First-principles data

1. C migration along a Σ3 [11̄0](111) symmetric tilt boundary of bcc-Ta: DFT-PBEsol (remark: the same calculation in r2SCAN missed its lab check) migration barrier of the interstitial C (along [1-10]) 2.31 eV, migration barrier of the interstitial C (along [11-2]) 2.31 eV
2. C diffusion along the Σ7 (321)[-111] symmetric tilt grain boundary in fcc Au: RPBE (remark: the same calculation in r2SCAN missed its lab check) migration barrier of the interstitial C (along [-111]) 0.62 eV, migration barrier of the interstitial C (along [1-45]) 0.62 eV